DFT results

At the harmonic transition-state theory on optB88-vdW//rev-vdW-DF2 level, the reaction Ti(CH3NCH2)(N(CH3)2)* → Ti(N(CH3)2)* + CH3NCH2* on Si-terminated C49-TiSi2(021) (axes a < c < b) (remark: the same calculation in rev-vdW-DF2 missed its lab check on barriers) shows a log10(kf/s⁻¹) at 200 °C of 4.0, a log10(kf/s⁻¹) at 300 °C of 5.7, a log10(kf/s⁻¹) at 400 °C of 6.9 and a base-10 logarithm of the per-site reverse rate constant in s⁻¹ at 300 °C and unit coverages of 5.6.
At the r2SCAN ΔSCF on r2SCAN+rVV10 geometries level, an F atom (bonded to C; one of 6 alike) of intact adsorbed hexafluoroacetylacetone (enol) on adsorbate-free (100) surface of Si0.5Ge0.5 with p(2×2)-ordered tilted dimers (0.82 nm⁻² coverage) (remark: its lab check passed, but had no case like this; one random arrangement of the alloy) shows a F 1s BE (vs. E_vac of the adsorbate-free surface, one-point calibration to experiment) of 692.93 eV.
According to HSE06 on r2SCAN geometries, an O atom (bonded to 2 In and 1 Ga; 3.75 Å from the defect) at interstitial H (charge +1; as a hydroxyl; nearest metals In at 2.5 Å, In at 2.5 Å, Zn at 2.6 Å, In at 2.7 Å and In at 2.7 Å) in amorphous InGaZnO4 of low density (4.75 g/cm³) (remark: such values missed their lab check; a learned potential made the glass) has a nuclear quadrupole coupling constant C_Q of ¹⁷O of 5.10 MHz.
According to CCSD(T)//ωB97X-D3(BJ), the H-loss channel forming AsCl2⁻ in DEA to gaseous AsHCl2 (remark: not checked against measurements; a ground state's spin is unsure) has a thermochemical threshold at 0 K of 0.99 eV.